DFT results

Q: What does optB88-vdW give for tetragonal TaNi2Al2Ge in No. 139 (remark: doubtful: it includes the strain energy of another functional's geometry)?
A: The energy of mixing from TaNi2Al3 and TaNi2Ge3 in the P4/mmm structure is -29.17 meV/atom.